DFT results

## PtNiAl2 [Pmn21, no. 31]
PET-MAD-S 1.6 (machine-learned potential) results
atomic volume: 13.8 Å³ per atom

## HfZrN [Cmmm], -2% uniaxial strain along [010]
PET-OMat-S (machine-learned potential) results
atomic volume: 15.7 Å³ per atom